DFT results

* amorphous InGaZnO4, O atom (bonded to 2 In and 1 Ga; 3.94 Å from the defect) at an O vacancy (charge 0; the missing O was bonded to 2 In and 1 Zn; nearest metals In at 1.8 Å, In at 1.8 Å, Zn at 2.9 Å, Zn at 3.4 Å and Ga at 3.6 Å): r2SCAN meta-GGA (remark: such values missed their lab check; a learned potential made the glass) ¹⁷O quadrupole coupling constant (C_Q) 5.27 MHz, EFG tensor asymmetry 0.39
* amorphous In-Ga-Zn oxide (In:Ga:Zn = 1:3:2), O atom (bonded to 1 In and 2 Ga; 2.85 Å from the defect) at an O vacancy holding two H (charge 0; as two H on metals; the missing O was bonded to 2 In and 1 Ga; nearest metals In at 1.8 Å, Ga at 1.8 Å, In at 2.3 Å, Ga at 3.1 Å and Ga at 3.2 Å): HSE06 on r²SCAN geometries (remark: such values missed their lab check; a learned potential made the glass) ¹⁷O quadrupole coupling constant (C_Q) 5.02 MHz
* amorphous In-Ga-Zn-O (In:Ga:Zn = 1:2:1), O atom (bonded to 1 In and 2 Ga; 2.83 Å from the defect) at an O vacancy holding one H (charge +1; as H on metal; the missing O was bonded to 1 In, 2 Ga and 1 Zn; nearest metals Ga at 1.8 Å, In at 2.0 Å, Ga at 2.5 Å, Zn at 2.6 Å and Ga at 3.7 Å): r2SCAN meta-GGA (remark: such values missed their lab check; a learned potential made the glass) ¹⁷O quadrupole coupling constant (C_Q) 4.96 MHz, EFG tensor asymmetry 0.69
* amorphous In-Ga-Zn-O (In:Ga:Zn = 5:1:6), O atom (bonded to 2 In and 2 Zn at 2.01 to 2.59 Å), quenched sample no. 2, free of defects: r2SCAN meta-GGA (remark: such values missed their lab check; a learned potential made the glass) ¹⁷O quadrupole coupling constant (C_Q) 2.89 MHz, EFG tensor asymmetry 0.68
* amorphous In-Ga-Zn-O (In:Ga:Zn = 10:1:1), O atom (bonded to 3 In; 3.45 Å from the defect) at an O vacancy (charge 0; the missing O was bonded to 3 In; nearest metals In at 1.5 Å, In at 1.9 Å, In at 2.6 Å, In at 3.0 Å and In at 3.5 Å): LAK on r²SCAN geometries (remark: such values missed their lab check; a learned potential made the glass) ¹⁷O quadrupole coupling constant (C_Q) 4.76 MHz
* a-In-Zn-O (cation ratio In:Zn = 1:3), O atom (bonded to 2 In and 2 Zn; 3.88 Å from the defect) at interstitial H (charge +1; as a hydroxyl; nearest metals Zn at 2.3 Å, Zn at 2.4 Å, Zn at 2.5 Å, Zn at 2.6 Å and Zn at 2.7 Å): HSE06 on r²SCAN geometries (remark: such values missed their lab check; a learned potential made the glass; the sign means little, as η is near 1) ¹⁷O quadrupole coupling constant (C_Q) 2.49 MHz
* a-In-Ga-O (cation ratio In:Ga = 2:1), O atom (bonded to 3 In and 1 Ga at 1.88 to 2.50 Å), quenched sample no. 2, free of defects: HSE06 on r²SCAN geometries (remark: such values missed their lab check; a learned potential made the glass) ¹⁷O quadrupole coupling constant (C_Q) -1.74 MHz
* amorphous In-Ga-Zn-O (In:Ga:Zn = 2:1:1), O atom (bonded to 3 In at 2.07 to 2.17 Å), quenched sample no. 1, free of defects: HSE06 on r²SCAN geometries (remark: such values missed their lab check; a learned potential made the glass) ¹⁷O quadrupole coupling constant (C_Q) 4.56 MHz
* amorphous In-Ga-Zn-O (In:Ga:Zn = 2:2:1), O atom (bonded to 2 In, 1 Ga and 1 Zn; 3.61 Å from the defect) at interstitial H (charge -1; as a hydroxyl; nearest metals Ga at 2.4 Å, In at 2.6 Å, In at 2.6 Å, In at 2.6 Å and In at 2.9 Å): LAK on r²SCAN geometries (remark: such values missed their lab check; a learned potential made the glass; it may ionize in a larger cell; metals trap two of the electrons, and in HSE06 such forms are almost never as stable as charge +1) ¹⁷O quadrupole coupling constant (C_Q) -2.21 MHz
* a-Ga-Zn-O (cation ratio Ga:Zn = 1:1), O atom (bonded to 2 Ga and 2 Zn at 1.85 to 2.46 Å), quenched sample no. 1, free of defects: r²SCAN with semicore states (remark: such values missed their lab check; a learned potential made the glass) ¹⁷O quadrupole coupling constant (C_Q) -2.97 MHz
* amorphous In-Ga-Zn-O (In:Ga:Zn = 2:3:1), O atom (bonded to 2 In and 1 Ga at 1.85 to 2.21 Å), quenched sample no. 1, free of defects: r²SCAN with semicore states (remark: such values missed their lab check; a learned potential made the glass) ¹⁷O quadrupole coupling constant (C_Q) -4.28 MHz
* amorphous In-Ga-Zn-O (In:Ga:Zn = 2:1:2), O atom (bonded to 3 Zn at 1.90 to 1.95 Å), quenched sample no. 3, free of defects: r2SCAN meta-GGA (remark: such values missed their lab check; a learned potential made the glass; the sign means little, as η is near 1) ¹⁷O quadrupole coupling constant (C_Q) 3.65 MHz, EFG tensor asymmetry 0.98
* a-In-Zn-O (cation ratio In:Zn = 5:1), O atom (bonded to 4 In; 3.10 Å from the defect) at interstitial H (charge -1; as a hydroxyl; nearest metals In at 2.5 Å, In at 2.6 Å, In at 2.6 Å, In at 2.7 Å and In at 3.0 Å): r2SCAN meta-GGA (remark: such values missed their lab check; a learned potential made the glass; it may ionize in a larger cell; metals trap two of the electrons, and in HSE06 such forms are almost never as stable as charge +1; includes a lasting rearrangement of the glass) ¹⁷O quadrupole coupling constant (C_Q) -3.42 MHz, EFG tensor asymmetry 0.50
* a-In-Zn-O (cation ratio In:Zn = 2:1), O atom (bonded to 2 In and 2 Zn; 2.73 Å from the defect) at interstitial H (charge -1; as a hydroxyl; nearest metals Zn at 2.5 Å, Zn at 2.6 Å, In at 2.6 Å, In at 2.6 Å and In at 2.8 Å): r2SCAN meta-GGA (remark: such values missed their lab check; a learned potential made the glass; it may ionize in a larger cell; metals trap two of the electrons, and in HSE06 such forms are almost never as stable as charge +1; includes a lasting rearrangement of the glass) ¹⁷O quadrupole coupling constant (C_Q) 1.72 MHz, EFG tensor asymmetry 0.56
* amorphous In-Ga-Zn-O (In:Ga:Zn = 1:1:2), O atom (bonded to 2 In and 2 Zn at 1.91 to 2.28 Å), quenched sample no. 3, free of defects: LAK on r²SCAN geometries (remark: such values missed their lab check; a learned potential made the glass) ¹⁷O quadrupole coupling constant (C_Q) -2.54 MHz
* amorphous Ga2O3, O atom (bonded to 3 Ga at 1.90 to 2.09 Å), quenched sample no. 4, free of defects: LAK on r²SCAN geometries (remark: such values missed their lab check; a learned potential made the glass) ¹⁷O quadrupole coupling constant (C_Q) 4.62 MHz
* a-In-Zn-O (cation ratio In:Zn = 1:5), O atom (neighbours Zn at 1.96 Å (which has 4 O), Zn at 1.97 Å (4 O), Zn at 2.08 Å (4 O), Zn at 2.18 Å (3 O); 2.72 Å from the defect) at an O vacancy (charge 0; the missing O was bonded to 4 Zn; nearest metals Zn at 1.4 Å, Zn at 1.7 Å, Zn at 2.1 Å, Zn at 2.5 Å and Zn at 3.6 Å): r2SCAN meta-GGA (remark: such values missed their lab check; a learned potential made the glass) ¹⁷O quadrupole coupling constant (C_Q) -1.74 MHz, EFG tensor asymmetry 0.77
* a-In-Zn-O (cation ratio In:Zn = 1:1), O atom (bonded to 3 In and 1 Zn at 1.98 to 2.17 Å), quenched sample no. 3, free of defects: LAK on r²SCAN geometries (remark: such values missed their lab check; a learned potential made the glass) ¹⁷O quadrupole coupling constant (C_Q) 1.86 MHz
* amorphous In-Ga-Zn-O (In:Ga:Zn = 3:1:1), O atom (bonded to 4 In at 2.05 to 2.32 Å), quenched sample no. 1, free of defects: r²SCAN with semicore states (remark: such values missed their lab check; a learned potential made the glass) ¹⁷O quadrupole coupling constant (C_Q) 1.21 MHz
* amorphous In-Ga-Zn oxide (In:Ga:Zn = 3:2:1), O atom (bonded to 1 In, 1 Ga and 2 Zn at 1.85 to 2.39 Å), defect-free, quenched sample 1: HSE06 on r²SCAN geometries (remark: such values missed their lab check; a learned potential made the glass) ¹⁷O quadrupole coupling constant (C_Q) -2.70 MHz
* amorphous In-Ga-Zn oxide (In:Ga:Zn = 1:1:4), O atom (bonded to 1 Ga and 2 Zn; to 1 In, 1 Ga and 2 Zn without the defect; 3.12 Å from the defect) at an O vacancy holding one H (charge +1; as H on metal; the missing O was bonded to 4 Zn; nearest metals Zn at 2.1 Å, Zn at 2.3 Å, Zn at 2.4 Å, Zn at 2.6 Å and Zn at 3.3 Å): LAK on r²SCAN geometries (remark: such values missed their lab check; a learned potential made the glass; includes a lasting rearrangement of the glass) ¹⁷O quadrupole coupling constant (C_Q) 3.85 MHz
* amorphous In-Ga-Zn-O (In:Ga:Zn = 5:1:3), O atom (bonded to 3 In and 1 Zn; 2.36 Å from the defect) at an O vacancy (charge +2; the missing O was bonded to 4 In; nearest metals In at 2.2 Å, In at 2.4 Å, In at 2.4 Å, In at 2.4 Å and Zn at 3.6 Å): HSE06 on r²SCAN geometries (remark: such values missed their lab check; a learned potential made the glass; the sign means little, as η is near 1) ¹⁷O quadrupole coupling constant (C_Q) 3.00 MHz
* amorphous In-Ga-Zn-O (In:Ga:Zn = 4:2:3), O atom (bonded to 1 In, 1 Ga and 2 Zn; 3.78 Å from the defect) at an O vacancy holding two H (charge +2; as one H on metal and a hydroxyl; the missing O was bonded to 3 In and 1 Zn; nearest metals In at 2.0 Å, Zn at 2.1 Å, In at 2.3 Å, In at 2.7 Å and Ga at 3.1 Å): LAK on r²SCAN geometries (remark: such values missed their lab check; a learned potential made the glass) ¹⁷O quadrupole coupling constant (C_Q) 1.58 MHz
* amorphous In-Ga-Zn-O (In:Ga:Zn = 3:1:2), O atom (bonded to 3 In and 1 Zn at 1.93 to 2.21 Å), quenched sample no. 3, free of defects: LAK on r²SCAN geometries (remark: such values missed their lab check; a learned potential made the glass) ¹⁷O quadrupole coupling constant (C_Q) 2.25 MHz